(100) surface of HfF₄, top Hf atom (originally bonded to 6 F) carrying 1 Cl (the surface has 1 F fewer), 1.52 nm² slab cell
functional: r2SCAN+rVV10
q_Bader(Hf): 2.82 e
outward movement of the Hf atom: 0.00 Å
minimum Hf-surface bond length: 2.00 Å
number of remaining Hf–surface bonds: 5

clean m-HfO₂(-111), top Hf atom (originally bonded to 6 O) carrying 1 dmae (the surface has 1 H on its O atoms; dmae = 2-dimethylaminoethoxide), 1.31 nm² slab cell
functional: r2SCAN+rVV10
q_Bader(Hf): 2.73 e
overall QTAIM (Bader) charge of the ligands: -0.65 e
outward movement of the Hf atom: 0.19 Å
minimum Hf-surface bond length: 2.03 Å
number of remaining Hf–surface bonds: 6

cubic dysprosia, dysprosium-site hafnium, lattice site of multiplicity 8 and Wyckoff letter a, bonded to 6 O, bond lengths averaging 2.28 Å
functional: r2SCAN
net atomic charge of Hf from Bader analysis, defect charge state +1: 2.70 e
net atomic charge of Hf from Bader analysis, defect charge state -1: 2.02 e

amorphous HfF4, top Hf atom (originally bonded to 6 F) carrying 3 H (the surface has 3 F fewer), 1.39 nm² cell
functional: r2SCAN+rVV10
remark: includes a rearrangement of the surface; one site of one small amorphous model
q_Bader(Hf): 2.61 e
overall QTAIM (Bader) charge of the ligands: -1.51 e
outward movement of the Hf atom: -0.49 Å
minimum Hf-surface bond length: 2.09 Å
number of remaining Hf–surface bonds: 3

fluorinated monoclinic HfO2(-111), with 18.3 F per nm², top Hf atom (originally bonded to already come out onto the surface, 6.3 Å from its site, and has 6 F) carrying 1 acac (the surface has 1 F fewer), in a rebuilt form of the surface, 1.31 nm² cell
functional: r2SCAN+rVV10
remark: the surface has many rebuilt forms, and lower ones may exist; the surface is metastable, as it has a lower form
q_Bader(Hf): 2.83 e
overall QTAIM (Bader) charge of the ligands: -0.50 e
outward movement of the Hf atom: -0.30 Å
minimum Hf-surface bond length: 2.06 Å
number of remaining Hf–surface bonds: 3

zinc-blende boron phosphide, boron-site hafnium
functional: r2SCAN
net atomic charge of Hf from Bader analysis, defect charge state +1: 1.67 e
net atomic charge of Hf from Bader analysis, defect charge state 0: 1.61 e